DFT results

Task: estimate the r2SCAN+D4 result for a neutral Hg vacancy in tetragonal Hg2SiTe4 (I-42m) (calculated in a cell of 35 atoms).
Answer: computed widest gap near the Fermi level 1.048 eV and computed gap between filled and empty levels 0.000 eV

Q: What does r²SCAN give for orthorhombic Nb (Cccm)?
A: The density of states within about 0.2 eV of the Fermi level is 1.006 states/eV per atom.

Task: estimate the r²SCAN result for EuCd2Sb2 (P-3m1).
Answer: formation energy -0.64 eV per atom

Q: What does PET-OMAD-S (machine-learned potential) give for orthorhombic BaMg2Au (Cmcm)?
A: The volume is 27.2 Å³ per atom.

Q: What does r²SCAN give for a nanosheet of CuSO4?
A: The ionization energy is 7.75 eV.

Task: estimate the LDA result for a (11-20)-oriented surface of rhombohedral KTlI2 (R-3m) (9.8 Å thin film).
Answer: surface energy 0.22 J/m²

Task: estimate the vdW-DF-cx result for a (0 0 1)-oriented surface of tetragonal NbCoSi (P4/nmm) (6.2 Å thin film).
Answer: density of states within about 0.2 eV of the Fermi level 0.755 states/eV per atom

Task: estimate the r2SCAN+D3(BJ)-ATM result for the (101) surface of LaAuO (P4/nmm) (10.6 Å film).
Answer: ionization energy 4.22 eV

Task: estimate the HSE result for substitutional Sn on the P site in rhombohedral Li2SrAg2P2 (R-3m) (1 of 8 replaced) (remark: doubtful: it includes the strain energy of another functional's geometry).
Answer: substitution energy 1.60 eV

Task: estimate the r²SCAN result for substitutional Zn on the Si site in epsilon-FeSi (P213) (1 of 16 replaced) (remark: doubtful: the moment doesn't fit the electron count, so bands are partly filled on this k-mesh).
Answer: net spin moment of the cell 19.56 μB and largest spin moment on one atom 1.851 μB

Q: What does r²SCAN give for a (0 1 0)-oriented surface of monoclinic Y2CuAl3 (Cm) (4.4 Å thin film)?
A: The work function is 4.00 eV.

Q: What does r2SCAN+D3(BJ)+SOC give for a (0 1 0)-oriented surface of monoclinic LuH2O2Cl (P21/m) (6.9 Å thin film)?
A: The electron affinity is 2.38 eV.

Q: What does r2SCAN+D3(BJ)-ATM give for a (0 0 1)-oriented surface of monoclinic FrCdI3 (C2/m) (18.2 Å thin film)?
A: The surface energy is 0.11 J/m².

Task: estimate the GGA-PBEsol result for WC-type HfS.
Answer: formation energy -1.66 eV per atom

Task: estimate the DSH result for a neutral Zn vacancy (site 2 of 3) in rhombohedral ZnO (R3m) (calculated in a cell of 24 atoms).
Answer: computed gap between filled and empty levels 1.550 eV, net spin moment of the cell 2 μB and largest spin moment on one atom 0.647 μB

Q: What does HSE give for W substituting for Te (6-fold site) in Te4O9 (R-3) (1 in 8)?
A: The computed widest gap near the Fermi level is 3.477 eV and the computed gap between filled and empty levels is 3.477 eV.

Q: What does HSE12s give for the (110) surface of Ag3Zn2F8 (C2/m) (11.1 Å film)?
A: The ionization energy is 8.58 eV.

Q: What does vdW-DF-cx give for monoclinic TaSeS (Pm) (remark: doubtful: the cells may differ in a second way, such as a distortion that only some of them made, so their differences needn't come from the stated change)?
A: The density of states within about 0.4 eV of the Fermi level is 0.525 states/eV per atom.

Task: estimate the HSE result for a (1 1 1)-oriented surface of cubic Zr2Ir6B (Fm-3m) (4.6 Å thin film) (remark: doubtful: it includes the strain energy of another functional's geometry).
Answer: surface energy 2.61 J/m²

Task: estimate the r²SCAN result for a neutral Ba vacancy (site 2 of 2) in Ba2NiP (R3m) (28-atom cell).
Answer: density of states within about 0.4 eV of the Fermi level 0.607 states/eV per atom

Q: What does HSE give for a (1 0 0)-oriented surface of orthorhombic ordered ZnS0.6Se0.4 (Imm2) (5.8 Å thin film)?
A: The ionization energy is 6.52 eV.

Q: What does r²SCAN give for the (010) surface of HfZr2TiO8 (Imm2) (10.1 Å film) (remark: doubtful: a label or description may not fit the structure that was computed)?
A: The electron affinity is 4.84 eV.

Task: estimate the GGA-PBEsol result for substitutional P on the Se site in tetragonal Al2GeSe (I-42d) (1 of 10 replaced).
Answer: substitution energy 0.99 eV

Q: What does GGA-PBEsol give for a neutral Pd vacancy (next to 4 Ni and 8 Pd) in tetragonal Pd3Ni (P4/mmm) (calculated in a cell of 32 atoms)?
A: The density of states within about 0.4 eV of the Fermi level is 1.481 states/eV per atom, the spin polarisation near the Fermi level is -37.53 %, the net spin moment of the cell is 13.41 μB and the largest spin moment on one atom is 0.940 μB.